{"formula": "Al2 Ge1 O5", "sg": "Pnnm, orthorhombic", "xc": "DFT-PBEsol", "formation energy [eV per atom]": -2.62}
{"formula": "Ag1 As1 Li1 Mn1 Te4", "sg": "I-4, tetragonal", "xc": "AM05", "remark": "doubtful: it includes the strain energy of another functional's geometry", "formation energy [eV per atom]": -0.05}
{"formula": "Ag3 Au1 Se2", "sg": "R32, rhombohedral", "case": "(10-10)-oriented surface, film thickness 6.3 Å", "xc": "DFT-PBEsol", "electron affinity [eV]": 4.49}
{"formula": "Ni1 Si1 Zr1", "sg": "P4/nmm, tetragonal", "case": "Pt_Ni center, 1 in every 8 substituted", "xc": "DFT-r2SCAN", "substitution energy [eV]": -0.44}
{"formula": "Co1 Ga1 Ge1", "sg": "F-43m, cubic", "xc": "DFT-r2SCAN", "lattice constant a [Å]": 5.586, "density [g/cm³]": 7.672, "mean distance to the nearest neighbour [Å]": 2.419, "shortest distance between two atoms [Å]": 2.419}
{"formula": "In2 Se1 Te1", "sg": "R-3m, rhombohedral", "xc": "SCAN+rVV10", "density of states within about 0.4 eV of the Fermi level [states/eV per atom]": 0.466}
{"formula": "Hg1 S1 Se2 Zn2", "sg": "Imm2, orthorhombic", "case": "I_Se center (next to 2 Hg and 2 Zn), 1 in every 10 substituted", "xc": "DFT-HSE06", "remark": "doubtful: it includes the strain energy of another functional's geometry", "substitution energy [eV]": 1.50}
{"formula": "Nb5 Ta2", "sg": "R-3m, rhombohedral", "xc": "DFT-r2SCAN", "density of states within about 0.2 eV of the Fermi level [states/eV per atom]": 1.354}
{"formula": "Au1 Cs3 Rb2 Sb2", "sg": "R-3m, rhombohedral", "xc": "DD-PBE0", "calculated band gap [eV]": 1.53}
{"formula": "Y2V2O7", "sg": "Fd-3m", "case": "Bi substituting for Y, 1 in 8", "xc": "DFT-HSE06", "density of states within about 0.4 eV of the Fermi level [states/eV per atom]": 0.001, "net spin moment of the cell [μB]": 8, "largest spin moment on one atom [μB]": 0.894}
{"formula": "C4 N4 Nb1 Ta6 W1", "sg": "Fmm2, orthorhombic", "xc": "r²SCAN+SOC", "remark": "doubtful: it includes the strain energy of another functional's geometry", "energy of mixing from Ta3NbC2N2 and Ta3WC2N2 in the Pmm2 structure [meV/atom]": -2.045}
{"formula": "YZr3N4", "sg": "Pm-3m", "case": "Ta substituting for Zr, 1 in 12", "xc": "DFT-PBEsol", "density of states within about 0.4 eV of the Fermi level [states/eV per atom]": 0.301}